Simulation summary

DFT (PBEsol) predicts that the band of the twist of CH2 bonded to C and two Ru (one mode per cell) at the reacting site after the step Et* → CH2=CH2* + H* (earlier: Et is adsorbed alone) on bare Ru(0001) surface (computational cell 1.0 nm² in area) (remark: not checked against measurements; the product may have lower forms) has an out-of-plane IR intensity per cell of 3.4 km/mol.
RPBE//rev-vdW-DF2 gives adsorbed TiI4 on the Al-terminated (110) surface of Al3Ti at a preadsorbed Al coverage of 17.1 atoms nm⁻² (slab area 1.4 × 10⁻¹⁴ cm² per cell) (remark: the same calculation in rev-vdW-DF2 missed its lab check on clean surfaces; an adsorbed state may be short-lived; it may split as it lands) an E_ads (negative if bound) of -0.20 eV and a coverage-induced change in adsorption energy from the clean surface (positive if weaker) of 0.85 eV.
PBEsol on r²SCAN geometries predicts that substitutional zinc on an tantalum site in a-Ir45Ta55 (mean value over the sites sampled) (remark: not checked against measurements; a learned potential made the glass; only 2 sites gave a value) has a formation energy of the substitutional atom, bulk Zn and Ta references of 0.35 eV.
LAK on r²SCAN geometries predicts that an In atom (bonded to 6 O; 3.53 Å from the defect) at interstitial H (charge -1; as a hydroxyl; nearest metals In at 2.4 Å, In at 2.7 Å, In at 2.7 Å, In at 2.8 Å and Zn at 2.8 Å) in amorphous indium-zinc oxide (2:1 In:Zn) (remark: such values missed their lab check, which had only other elements; a learned potential made the glass; the structure isn't a minimum in HSE06; it may ionize in a larger cell; metals trap two of the electrons, and in HSE06 such forms are almost never as stable as charge +1) has a ¹¹⁵In nuclear quadrupole coupling constant (C_Q) of 299 MHz.
HSE06 hybrid DFT gives a pair made of calcium substituting for aluminum and sulfur substituting for nitrogen in w-aluminum nitride (charge +1, spin 1/2, about Cs symmetry, nucleus: Al with 4 N at 1.87 to 1.90 Å, 4.51 Å from the atom with the most spin, mean of 2 alike) (remark: the isotropic part lacks core polarization) a smallest-magnitude principal component of A(²⁷Al) of 0.12 MHz, an aluminum-27 A-tensor principal value ranked second by magnitude of 0.17 MHz and a largest-magnitude principal value of the ²⁷Al hyperfine tensor of 5.28 MHz.
r²SCAN on r²SCAN+rVV10 geometries predicts that the reaction Ga-O + HCl → Ga-Cl + H-O of one molecule with one Ga-O bond in amorphous-phase InGaZnO4 (one bond selected for low TS and product energies, r = 1.91 Å, CN(attacked Ga) = 5 O, CN(leaving O) = 3 Ga, angles to the bond at the leaving atom 125° and 131°) (remark: the same calculation in r2SCAN+rVV10 missed its lab check on reaction energies; a learned potential made the glass; other bonds change too; the search is unsure in glasses with a metal; the molecule falls apart with no barrier; includes a lasting rearrangement of the glass) has a reaction energy relative to the gas-phase molecule and the pristine glass (negative = exothermic) of -0.63 eV.
r2SCAN meta-GGA gives an O vacancy with 2 of its neighboring O swapped for 2 N, near the a-Al2O3/a-InGaZnO4 interface (z = 6.4 Å into amorphous InGaZnO4, with z = 0 at interface 1) (remark: one site in one model; the glass itself may hold the carrier; includes a wider rearrangement of the stack; an unsure charge correction; the same calculation in HSE06 missed its lab check) a thermodynamic charge-state transition energy (+5/+4) measured from the valence band top of amorphous InGaZnO4 of 0.48 eV.
DD-PBE0 on HSE06 geometries gives a palladium substitutional in diamond (carbon) (charge -1, spin 3/2, about Td symmetry, nucleus: C with 3 C at 1.49 Å and 1 Pd at 1.87 Å, 1.87 Å from the atom with the most spin, mean of 4 alike) a ¹³C Fermi contact term a of 11.4 MHz, a dipolar ¹³C hyperfine coupling constant T (A∥ = a_iso + 2T) of 12.9 MHz and an atomic spin population (Voronoi partitioning) of 0.324 electrons.